Simulation summary

1. Ti3GeN2 (space group P63/mmc, no. 194): r2SCAN, Reuss's bound at 300 K Reuss bulk modulus at 300 K by r2SCAN 197.2 GPa
2. SrAu2F8 (space group I422, no. 97): r2SCAN, Reuss's bound at 300 K Reuss bulk modulus at 300 K by r2SCAN 28.9 GPa
3. olivine-type cadmium orthogermanate (space group Pnma, no. 62): r2SCAN, Reuss's bound at 300 K Reuss bulk modulus at 300 K by r2SCAN 109.7 GPa
4. Sc2PtSi3 (space group Fmmm, no. 69): r2SCAN, Reuss's bound at 300 K Reuss bulk modulus at 300 K by r2SCAN 107.2 GPa
5. HfTaC2 (space group R-3m): r2SCAN, Reuss's bound at 300 K Reuss bulk modulus at 300 K by r2SCAN 284.2 GPa
6. orthorhombic LaInO3 (space group Pnma): r2SCAN, Reuss's bound at 300 K Reuss bulk modulus at 300 K by r2SCAN 152.0 GPa
7. Ta5Sb4 (space group I4/m, no. 87): r2SCAN, Reuss's bound at 300 K Reuss bulk modulus at 300 K by r2SCAN 104.5 GPa
8. MgTi4N5 (space group I4/m): r2SCAN, Reuss's bound at 300 K Reuss bulk modulus at 300 K by r2SCAN 258.7 GPa
9. ScGe3 (space group Cmcm, no. 63): r2SCAN, Reuss's bound at 300 K Reuss bulk modulus at 300 K by r2SCAN 80.9 GPa
10. Cu4Si (space group I4/m, no. 87): r2SCAN, Reuss's bound at 300 K Reuss bulk modulus at 300 K by r2SCAN 152.1 GPa
11. Rh3SnB (space group P4/mbm, no. 127): r2SCAN, Reuss's bound at 300 K Reuss bulk modulus at 300 K by r2SCAN 206.3 GPa